With SevenNet-l3i5 (machine-learned potential), we obtain for NdGa2Sb [P4/mmm] a formation energy of -0.54 eV per atom. Calculations on MgMnSe2 (magnesium manganese selenide) [P4/mmm] ((1,1) superlattice) with HISS (remark: not the ground state) yield a calculated band gap of 1.49 eV. Calculations on LaCo2BC [I4mm] with PBEsol yield a density of states within about 0.4 eV of the Fermi level of 0.429 states/eV per atom. Calculations on NiAs-type BaO with LDA yield an elastic constant C44 of 29.58 GPa, a Poisson's ratio (Hill average) of 0.331, a longitudinal speed of sound in a polycrystal of 4.388 km/s, a transverse speed of sound in a polycrystal of 2.206 km/s and an elastic Debye temperature of 274.9 K. Experiment gives BaO (rock salt, Fm-3m) a Poisson's ratio of 0.297 (298 K, adiabatic, Hill average of single-crystal constants, ultrasonic pulse), a longitudinal speed of sound of 4.489 km/s (280 K, adiabatic, Hill average of single-crystal constants, ultrasonic pulse), a transverse speed of sound of 2.436 km/s (single crystal, 298 K, Hill average from single-crystal constants, ultrasonic pulse) and a Debye temperature of 370 K (calorimetric, from very high temperature heat capacity).